DFT results

CsDyMgSe3 (Cmcm) | r2SCAN | G-modulus 16 GPa | elastic modulus (E) 40 GPa
Ca2TaSbO7 (P-4m2) | HSE06 | calculated E_gap 2.64 eV